| compound | space group | method | remark | ΔHf [eV per atom] |
|---|---|---|---|---|
| Mn2ErCaO5 | Pmc2_1 | PBE+U | - | -2.8 |
| Rh2FeCr | I4/mmm | DFT (PBEsol) | doubtful | -0.1 |
| GeGa2Te4 | I-4m2 | DFT (PBE) | doubtful: it includes the strain energy of another functional's geometry | 0.0 |
| ZrGe3O8 | Cm | SevenNet-l3i5 (machine-learned potential) | - | -1.9 |
| quadruple perovskite Mn7LaO12 | C2/m | PBE+U | - | -2.3 |
| Cu5S4Se | R3m | vdW-DF-C09 | - | -0.2 |
| Ti2MnRu | P4/mmm | DFT (PBE) | - | -0.5 |
| Ga16Ni7V6 | Fm-3m | DFT (PBE) | - | -0.2 |
| MoWS3Te | Imm2 | PBE+D3(BJ) | - | -0.7 |
| Co8GeSi7 | R3 | MACE-MPA-0 (machine-learned potential) | - | -0.6 |
| Ni3CoSi4 | Pm | DFT (r2SCAN) | doubtful: it includes the strain energy of another functional's geometry | -0.5 |
| Zn3SiO5 | R3m | SevenNet-l3i5 (machine-learned potential) | - | -1.7 |
| Nb4Se3Te5 | P3m1 | PET-OMat-S (machine-learned potential) | doubtful: it includes the strain energy of another functional's geometry | -0.6 |
| Ga2SeS | R3m | SevenNet-l3i5+D3(BJ) (machine-learned potential) | - | -0.6 |
| Zn8S4Te3Se | P3m1 | PBE+D3(BJ) | doubtful: it includes the strain energy of another functional's geometry | -0.6 |
| RuWC | R3m | PET-MAD-S 1.6 (machine-learned potential) | - | 0.2 |
| RuCoB | Fmmm | revPBE | doubtful: it includes the strain energy of another functional's geometry | -0.1 |
| Li8Se3O | Pm-3m | DFT (r2SCAN) | - | -1.4 |
| T2-Ta5B2Si | - | MS2 | doubtful: it includes the strain energy of another functional's geometry | -0.6 |
| InZn8Y2Sc | Pmm2 | PET-MAD-S 1.6 (machine-learned potential) | - | -0.4 |
| Lu2CuGa8 | P4/mmm | r2SCAN+SOC | doubtful: it includes the strain energy of another functional's geometry | -0.4 |
| Sn3Pd3Cu2Au4 | P3m1 | DFT (LDA) | doubtful: it includes the strain energy of another functional's geometry | 0.1 |
| Ge2SiC | Cm | DFT (PBE) | - | 0.5 |
| AlGa2P2As | P3m1 | MACE-MPA-0 (machine-learned potential) | - | -0.4 |